Compound & Space group & System & Theory & Result \\
\hline
cubic TaZn3 & Pm-3m & - & r²SCAN with the RPA's correction & average vacancy-set energy with RPA correction 2.31 eV \\
Ca3GeO & Pnma & As on Ge's site & the study of a defect (r²SCAN, against HSE06's band edges) & defect formation energy for a midgap Fermi level, minimized over the allowed atomic chemical potentials 0.29 eV; formation energy of the defect on its preferred site (Fermi level at midgap, most favourable chemical potentials) 0.29 eV \\